Calculations on a neutral tellurium vacancy (V(Te)) (site 1 of 4) in Cd5Zn2Se3Te4 (P1) (calculated in a cell of 28 atoms) with GW (G₀W₀@HSE06) yield a computed max. energy gap near EF of 2.252 eV and a computed HOMO-LUMO energy gap ΔEHL of 2.252 eV. With r2SCAN, we obtain for an arsenic-for-selenium substitution (As(Se)) in Zn7S4Se3 (R3) (on 1 of 6 sublattice sites) a cell length a of 10.26 Å, a cell length c of 9.571 Å, an average nearest-neighbor distance at the 4-coordinate dopant site of 2.394 Å and a volume change per atom of -0.088 %. With MACE-MPA-0 (machine-learned potential), we obtain for RhCu2In (I-4m2) (remark: without LO-TO splitting) an ω_max(Γ) of 196 cm^-1. With HSE06, we obtain for a neutral copper-on-yttrium antisite (Cu(Y)) in Y2Ni3Cu (P6_3/mmc) (calculated in a cell of 36 atoms) a N(E) within ~0.4 eV of EF of 0.387 states/eV per atom. With rVV10, we obtain for a sheet of 2H-vanadium diselenide (2-layer) a N(E) within ~0.2 eV of EF of 0.274 states/eV per atom, a spin polarization ratio near the Fermi energy of -68.55 %, a highest spin moment of any atom of 0.964 Bohr magnetons, a magnetocrystalline anisotropy energy E_MCA (positive favors an easy axis) of -0.161 meV atom⁻¹, a MAE per unit area of the film (positive for easy axis) of -1.559 mJ/m² and an orbital part of the moment on the most strongly magnetic element of -0.004 Bohr magnetons. With AM05, we obtain for a (10-10) film of LiLaAg2P2 (ca. 15 Å thick, in the ordered crystal's own setting, outermost Ag sites occupied by Cu) an ionisation energy of 3.1 eV. Calculations on Cd substituting for In (next to 3 P and 1 Sb) in In2Al4P3Sb3 (P3m1) (1 in 8) with optB86b-vdW (remark: doubtful: the moment doesn't fit the electron count, so bands are partly filled on this k-mesh) yield a total spin moment per cell of 0.557 Bohr magnetons and a highest spin moment of any atom of 0.053 Bohr magnetons. Calculations on MgLa12In3 (P4/mmm) with optB88-vdW yield a N(E) within ~0.4 eV of EF of 1.370 states/eV per atom.